Q: What does HSE06 give for interstitial H in amorphous InGaZnO4 (cooled at 270 K/ps) (mean over 6 sites with 1 In + 1 Ga + 1 Zn around the hydroxyl's O) (remark: a learned potential made the glass; not checked against measurements)?
A: The lowest single-hop barrier (charge +1, the proton moves to another O) is 0.51 eV.